Relaxed structures from a DFT study of the etch step (*Ge)(*GeH)Ge(OH)2 + H2O(g) + H2O(g) → (*GeH)Ge(OH)3 + *GeH + H2O(g) (H2O breaking the Ge-Ge back bond, with a second H2O as the proton's relay; once the site has reacted with 1 H2O) on Ge(110), with one H on each top Ge atom

They can include metastable forms, forms that only their symmetry keeps from distorting, and reference structures, such as a clean host or a free molecule. Many lattices were held, and may come from another functional. Learned potentials proposed many of the starting structures, and made any amorphous part.

A slab (60 Ge, 28 H and 3 O atoms), relaxed in r2SCAN+rVV10 with the first 24 atoms held:
91
Lattice="11.9997 0 0 0 11.3135 0 0 0 27.5" pbc="T T F"
H 2 0.518 6
H 6 0.518 6
H 10 0.518 6
H 0 3.724 6
H 4 3.724 6
H 8 3.724 6
H 2 6.175 6
H 6 6.175 6
H 10 6.175 6
H 0 9.381 6
H 4 9.381 6
H 8 9.381 6
Ge 2 1.414 7.253
Ge 6 1.414 7.253
Ge 10 1.414 7.253
Ge 0 2.828 7.253
Ge 4 2.828 7.253
Ge 8 2.828 7.253
Ge 2 7.071 7.253
Ge 6 7.071 7.253
Ge 10 7.071 7.253
Ge 0 8.485 7.253
Ge 4 8.485 7.253
Ge 8 8.485 7.253
Ge 2.005 0.005 9.236
Ge 7.996 4.246 9.232
Ge 11.997 4.244 9.234
Ge 1.997 5.655 9.24
Ge 5.993 5.653 9.236
Ge 9.998 5.657 9.234
Ge 0.008 9.904 9.234
Ge 3.999 9.898 9.237
Ge 8 9.899 9.237
Ge 6.001 11.312 9.231
Ge 10.002 11.311 9.237
Ge 3.996 4.238 9.255
Ge 1.999 1.413 11.234
Ge 6.005 1.403 11.226
Ge 9.999 1.415 11.229
Ge 0.001 2.833 11.233
Ge 8 2.83 11.224
Ge 1.997 7.052 11.246
Ge 5.99 7.065 11.229
Ge 10.012 7.085 11.215
Ge 0.008 8.494 11.229
Ge 3.989 8.476 11.229
Ge 7.997 8.478 11.23
Ge 4.008 2.817 11.263
Ge 0.006 4.229 13.244
Ge 8.031 4.292 13.184
Ge 6.016 5.675 13.245
Ge 10.034 5.686 13.209
Ge 3.987 9.878 13.225
Ge 7.985 9.877 13.231
Ge 11.985 9.91 13.224
Ge 1.997 11.306 13.22
Ge 5.983 11.266 13.179
Ge 9.968 11.305 13.217
Ge 4.046 4.221 13.282
Ge 2.02 5.637 13.259
H 5.943 0.836 14.433
Ge 1.925 1.384 15.209
Ge 9.936 1.398 15.203
Ge 11.935 2.765 15.201
Ge 8.133 3.003 15.227
Ge 1.992 7.099 15.223
Ge 6 7.093 15.228
Ge 10.009 7.091 15.205
Ge 3.996 8.477 15.221
Ge 8.005 8.472 15.225
Ge 11.997 8.489 15.2
Ge 3.664 3.064 15.428
H 6.754 2.374 15.475
H 2.938 4.178 16.231
H 8.38 3.993 16.399
H 1.931 0.471 16.456
H 9.906 0.519 16.475
H 11.952 3.657 16.467
H 1.959 6.239 16.508
H 5.994 6.165 16.471
H 10.032 6.175 16.454
H 3.996 9.394 16.469
H 8.013 9.39 16.471
H 11.996 9.393 16.458
O 5.756 0.621 16.978
Ge 4.988 2.205 17.276
H 6.775 3.668 17.634
H 5.509 0.031 17.701
O 6.057 3.311 18.171
O 3.778 1.839 18.533
H 3.885 2.456 19.265

A slab (60 Ge, 28 H and 3 O atoms), relaxed in r2SCAN+rVV10 with the first 24 atoms held:
91
Lattice="11.9997 0 0 0 11.3135 0 0 0 27.5" pbc="T T F"
H 2 0.518 6
H 6 0.518 6
H 10 0.518 6
H 0 3.724 6
H 4 3.724 6
H 8 3.724 6
H 2 6.175 6
H 6 6.175 6
H 10 6.175 6
H 0 9.381 6
H 4 9.381 6
H 8 9.381 6
Ge 2 1.414 7.253
Ge 6 1.414 7.253
Ge 10 1.414 7.253
Ge 0 2.828 7.253
Ge 4 2.828 7.253
Ge 8 2.828 7.253
Ge 2 7.071 7.253
Ge 6 7.071 7.253
Ge 10 7.071 7.253
Ge 0 8.485 7.253
Ge 4 8.485 7.253
Ge 8 8.485 7.253
Ge 2.004 0.006 9.237
Ge 10.002 -0.001 9.238
Ge 7.997 4.246 9.234
Ge 11.998 4.243 9.235
Ge 1.997 5.655 9.241
Ge 5.995 5.653 9.236
Ge 10 5.657 9.235
Ge 0.008 9.903 9.235
Ge 3.996 9.898 9.237
Ge 8.001 9.9 9.235
Ge 5.999 11.309 9.229
Ge 3.996 4.238 9.255
Ge 1.999 1.416 11.235
Ge 6.007 1.411 11.216
Ge 10 1.417 11.231
Ge 0 2.836 11.237
Ge 8.004 2.835 11.231
Ge 1.997 7.048 11.25
Ge 5.992 7.059 11.233
Ge 10.013 7.08 11.219
Ge 0.007 8.492 11.23
Ge 3.99 8.471 11.226
Ge 7.998 8.473 11.223
Ge 4.008 2.821 11.267
Ge 5.985 11.246 13.15
Ge 9.972 -0.001 13.221
Ge 8.033 4.277 13.205
Ge 6.023 5.671 13.25
Ge 10.027 5.685 13.216
Ge 3.977 9.87 13.225
Ge 7.998 9.87 13.224
Ge 11.985 9.91 13.223
Ge 1.995 11.308 13.219
Ge 0.003 4.229 13.251
Ge 4.051 4.218 13.291
Ge 2.021 5.631 13.263
H 5.958 0.847 14.397
Ge 1.931 1.392 15.205
Ge 9.934 1.405 15.208
Ge 11.939 2.764 15.208
Ge 1.987 7.097 15.22
Ge 5.996 7.088 15.234
Ge 10.004 7.097 15.209
Ge 3.993 8.474 15.223
Ge 7.996 8.473 15.223
Ge 11.995 8.49 15.198
Ge 8.154 3.037 15.281
Ge 3.691 3.049 15.44
H 6.773 2.41 15.518
H 6.109 0.348 16.244
H 2.984 4.159 16.265
H 1.928 0.468 16.447
H 8.451 4.029 16.417
H 9.924 0.509 16.469
H 11.964 3.656 16.473
H 1.953 6.239 16.506
H 5.994 6.163 16.474
H 10.027 6.189 16.462
H 0.002 9.396 16.454
H 3.999 9.404 16.459
H 8.001 9.406 16.459
O 5.706 0.498 17.108
Ge 5.027 2.14 17.263
O 6.187 3.281 17.98
H 3.609 0.972 18.645
O 3.863 1.901 18.591
H 6 3.337 18.926

A slab (60 Ge, 28 H and 3 O atoms), relaxed in r2SCAN+rVV10 with the first 24 atoms held:
91
Lattice="11.9997 0 0 0 11.3135 0 0 0 27.5" pbc="T T F"
H 2 0.518 6
H 6 0.518 6
H 10 0.518 6
H 0 3.724 6
H 4 3.724 6
H 8 3.724 6
H 2 6.175 6
H 6 6.175 6
H 10 6.175 6
H 0 9.381 6
H 4 9.381 6
H 8 9.381 6
Ge 2 1.414 7.253
Ge 6 1.414 7.253
Ge 10 1.414 7.253
Ge 0 2.828 7.253
Ge 4 2.828 7.253
Ge 8 2.828 7.253
Ge 2 7.071 7.253
Ge 6 7.071 7.253
Ge 10 7.071 7.253
Ge 0 8.485 7.253
Ge 4 8.485 7.253
Ge 8 8.485 7.253
Ge 2.007 0.006 9.237
Ge 10.003 0 9.238
Ge 7.996 4.246 9.233
Ge 11.997 4.242 9.236
Ge 1.996 5.654 9.239
Ge 5.994 5.654 9.236
Ge 9.999 5.656 9.235
Ge 0.009 9.905 9.233
Ge 4 9.897 9.239
Ge 8.002 9.9 9.236
Ge 6.001 11.312 9.232
Ge 3.996 4.239 9.253
Ge 2.003 1.414 11.237
Ge 6.008 1.403 11.226
Ge 10.003 1.417 11.232
Ge 0.005 2.834 11.238
Ge 8.002 2.83 11.225
Ge 1.997 7.051 11.246
Ge 5.991 7.068 11.229
Ge 10.013 7.085 11.217
Ge 0.008 8.495 11.227
Ge 3.988 8.476 11.232
Ge 7.997 8.48 11.229
Ge 4.012 2.818 11.262
Ge 8.034 4.29 13.186
Ge 6.021 5.675 13.242
Ge 10.036 5.686 13.212
Ge 3.99 9.879 13.229
Ge 7.99 9.881 13.23
Ge 11.991 9.911 13.224
Ge 2.002 11.309 13.224
Ge 5.986 11.268 13.182
Ge 9.974 11.308 13.22
Ge 0.008 4.228 13.251
Ge 4.051 4.225 13.278
Ge 2.022 5.637 13.26
H 5.949 0.84 14.435
Ge 1.937 1.388 15.215
Ge 9.947 1.4 15.207
Ge 11.946 2.765 15.211
Ge 8.143 3.003 15.23
Ge 1.992 7.101 15.22
Ge 6.003 7.091 15.227
Ge 10.009 7.094 15.206
Ge 3.999 8.477 15.223
Ge 8.004 8.475 15.223
Ge 11.998 8.491 15.2
Ge 3.675 3.069 15.425
H 6.77 2.369 15.493
H 2.944 4.183 16.225
H 8.397 3.993 16.399
H 1.946 0.475 16.462
H 9.908 0.518 16.476
H 11.963 3.658 16.476
H 1.953 6.241 16.505
H 5.997 6.163 16.47
H 10.03 6.181 16.457
H 4.001 9.393 16.469
H 8.01 9.392 16.47
H 11.998 9.395 16.458
O 5.688 0.601 16.97
Ge 4.984 2.21 17.281
H 6.793 3.649 17.626
H 5.581 0.066 17.767
O 6.087 3.286 18.174
O 3.774 1.872 18.546
H 3.811 2.556 19.224

A slab (60 Ge, 28 H and 3 O atoms), relaxed in r2SCAN+rVV10 with the first 24 atoms held:
91
Lattice="11.9997 0 0 0 11.3135 0 0 0 27.5" pbc="T T F"
H 2 0.518 6
H 6 0.518 6
H 10 0.518 6
H 0 3.724 6
H 4 3.724 6
H 8 3.724 6
H 2 6.175 6
H 6 6.175 6
H 10 6.175 6
H 0 9.381 6
H 4 9.381 6
H 8 9.381 6
Ge 2 1.414 7.253
Ge 6 1.414 7.253
Ge 10 1.414 7.253
Ge 0 2.828 7.253
Ge 4 2.828 7.253
Ge 8 2.828 7.253
Ge 2 7.071 7.253
Ge 6 7.071 7.253
Ge 10 7.071 7.253
Ge 0 8.485 7.253
Ge 4 8.485 7.253
Ge 8 8.485 7.253
Ge 2.005 0.005 9.237
Ge 10.003 0 9.238
Ge 7.998 4.246 9.232
Ge 11.998 4.244 9.235
Ge 1.998 5.655 9.24
Ge 5.995 5.652 9.235
Ge 9.999 5.657 9.235
Ge 0.007 9.903 9.235
Ge 3.999 9.898 9.236
Ge 8.002 9.9 9.236
Ge 6.001 11.31 9.229
Ge 3.996 4.237 9.254
Ge 1.999 1.412 11.236
Ge 6.007 1.402 11.222
Ge 10.003 1.417 11.231
Ge 0.004 2.836 11.236
Ge 8.001 2.828 11.222
Ge 1.999 7.051 11.247
Ge 5.991 7.065 11.226
Ge 10.012 7.082 11.22
Ge 0.008 8.492 11.231
Ge 3.99 8.477 11.23
Ge 7.997 8.479 11.23
Ge 4.01 2.815 11.261
Ge 0.009 4.229 13.25
Ge 8.028 4.285 13.184
Ge 6.018 5.675 13.239
Ge 10.03 5.681 13.215
Ge 3.99 9.879 13.226
Ge 7.988 9.882 13.23
Ge 11.986 9.908 13.225
Ge 1.999 11.304 13.221
Ge 5.985 11.269 13.176
Ge 9.973 11.309 13.219
Ge 4.051 4.22 13.279
Ge 2.025 5.635 13.258
H 5.948 0.847 14.423
Ge 1.937 1.381 15.209
Ge 9.949 1.404 15.205
Ge 11.95 2.763 15.206
Ge 8.14 3.002 15.231
Ge 1.992 7.098 15.218
Ge 5.998 7.098 15.219
Ge 9.999 7.09 15.208
Ge 3.993 8.481 15.222
Ge 8 8.48 15.223
Ge 11.992 8.482 15.199
Ge 3.675 3.061 15.424
H 6.775 2.354 15.497
H 2.943 4.178 16.221
H 8.392 3.995 16.399
H 1.945 0.475 16.459
H 9.912 0.52 16.472
H 11.973 3.654 16.473
H 1.966 6.233 16.5
H 5.994 6.168 16.461
H 10.013 6.178 16.459
H 3.997 9.396 16.468
H 8 9.396 16.469
H 11.995 9.385 16.457
O 5.699 0.587 16.953
Ge 4.98 2.187 17.279
H 6.758 3.657 17.627
H 5.564 0.028 17.729
O 6.079 3.256 18.182
O 3.766 1.811 18.529
H 3.791 2.473 19.23
